Computed values

Crystal	System	Theory	Remark	Mean ICOHP in the starting surface of the platinum–platinum back bonds that remain intact, surface Pt subsequently bonded to 1 added H [eV]	Mean ICOHP of the intact Pt–Pt back bonds after modification, for surface Pt bonded to 1 added H [eV]
platinum (111) surface, bare before adsorption, with 1.2 × 10¹⁴ H atoms/cm² adsorbed	0.80 nm² surface cell	r2SCAN+rVV10	from a provisional projection; r2SCAN+rVV10's magnetism here may be an artefact	-1.08	-0.98